Simulation summary

- tetragonal Pd$_{4}$NiAl$_{5}$(110) in P4/mmm, 4.2 Å slab: r²SCAN+rVV10 density of states within about 0.2 eV of the Fermi level 0.517 states/eV per atom
- tetragonal AuAg$_{2}$ in I4/mmm: HISS density of states within about 0.4 eV of the Fermi level 0.239 states/eV per atom
- monoclinic Ta$_{4}$W$_{4}$Mo$_{3}$ in C2/m: HISS computed band gap 0.00 eV
- monoclinic Cu$_{2}$In$_{2}$Sb(100) in C2/m, 17.2 Å slab: hybrid DFT (HSE06) computed band gap 0.00 eV